Ba3Pd7In2 [R-3m] by r2SCAN -> In 5p orbital occupancy per atom 2.2, occupied In 5p band center relative to the Fermi level -3.12 eV
Ba4Tb2Cd3S10 [Cmc21] by r²SCAN+rVV10 -> average Ba Bader charge 1.49 e, average Tb Bader charge 1.96 e, average Cd Bader charge 0.88 e, average S Bader charge -1.25 e
CsAgAl2Br8 [P-3] by r²SCAN+rVV10 -> energy separation between the two highest valence bands 0.00 eV
Sr3LaRh8 [R3m] by r2SCAN -> EFG Vzz (La) 0.83 ×10²¹ V/m², lanthanum electric field gradient (EFG) asymmetry parameter 0.00, abs(CQ) for La 4.13 MHz, highest zero-field quadrupole resonance frequency of the La nuclei 0.884 MHz
BaRu3Ge6 [Cmcm] by r2SCAN -> reflectance (λ = 450 nm) 46 %, reflectance (λ = 550 nm) 43 %, reflectance (λ = 633 nm) 42 %, reflectance (λ = 650 nm) 43 %
CaZnSn [P63/mmc] by r2SCAN -> reflection dip wavelength λ_dip 400 nm, reflectivity at the dip wavelength 39 %
LaRh2Sn2 [I4/mmm] by r2SCAN -> first-neighbor distance r(Rh–Sn) 2.60 Å, first-neighbor distance r(La–Sn) 3.46 Å
LaY3S6 [P21/m] by r2SCAN -> La 5d orbital occupancy per atom 1.7, La 4f orbital occupancy per atom 0.2, La 4f-band center vs. VBM (occupied states) -1.65 eV, Y 4d orbital occupancy per atom 1.7, S 3p orbital occupancy per atom 4.8, S 3p-band center vs. VBM (occupied states) -2.11 eV
FeRhPt2 [Cmmm] by r2SCAN -> average Fe Bader charge 0.87 e, average Rh Bader charge 0.07 e, average Pt Bader charge -0.47 e
Ba6Te2Se3S [C2/m] by r²SCAN+rVV10 -> energy separation between the two highest valence bands 0.02 eV
Ba2ZnTeS5 [Cmc21] by r²SCAN+rVV10 -> ⟨V_Bader⟩(Ba) 25.8 Å^3, ⟨V_Bader⟩(Zn) 13.8 Å^3, ⟨V_Bader⟩(Te) 20.1 Å^3, ⟨V_Bader⟩(S) 28.9 Å^3
BaSr2Sc2O6 [I4/mmm] by r2SCAN -> bulk modulus 108 GPa